{"compound": "dissociative electron attachment to gas-phase CrO2(OH) forming OH⁻ and CrO2", "method": "B2GP-PLYP-D3(BJ)//ωB97X-D3(BJ)", "remark": "not checked against measurements; the double hybrid and the other functionals disagree; spin-contaminated", "thermochemical threshold energy at 0 K [eV]": 0.94}
{"compound": "electron-induced heterolytic cleavage of gas-phase AgI into the Ag cation and the I anion", "method": "PBE0-D3(BJ)//ωB97X-D3(BJ)", "remark": "not checked against measurements", "thermochemical threshold energy at 0 K [eV]": 7.05}
{"compound": "gas-phase dissociative ionization e⁻ + TiF(NMe2) → TiF + NMe2⁺ + 2 e⁻", "method": "PBE0-D3(BJ)//ωB97X-D3(BJ)", "remark": "not checked against measurements; a ground state's spin is unsure; the ion is taken intact, though it has a lower isomer", "thermochemical threshold energy at 0 K [eV]": 12.11}
{"compound": "gas-phase dissociative ionization e⁻ + ScEtCl2 → ScEtCl⁺ (rearranged) + Cl + 2 e⁻", "method": "CCSD(T)//ωB97X-D3(BJ)", "remark": "not checked against measurements", "thermochemical threshold energy at 0 K [eV]": 11.63}
{"compound": "gas-phase dissociative ionization e⁻ + imidazole → C3H3N2⁺ (SMILES C1=CN=C[N]1) + H + 2 e⁻", "method": "ωB97M-V//ωB97X-D3(BJ)", "thermochemical threshold energy at 0 K [eV]": 13.60}
{"compound": "gas-phase dissociative ionization e⁻ + Zn(NEtMe) → Zn + NEtMe⁺ (rearranged) + 2 e⁻", "method": "CCSD(T)//ωB97X-D3(BJ)", "remark": "not checked against measurements", "thermochemical threshold energy at 0 K [eV]": 5.80}
{"compound": "gas-phase dissociative electron attachment e⁻ + BCl3(NMe3) → BCl3⁻ + NMe3", "method": "B2GP-PLYP-D3(BJ)//ωB97X-D3(BJ)", "remark": "not checked against measurements", "thermochemical threshold energy at 0 K [eV]": 0.87}
{"compound": "the gas-phase dissociative ionization e⁻ + TeBr → Te⁺ + Br + 2 e⁻", "method": "B2GP-PLYP-D3(BJ)//ωB97X-D3(BJ)", "remark": "not checked against measurements", "thermochemical threshold energy at 0 K [eV]": 11.07}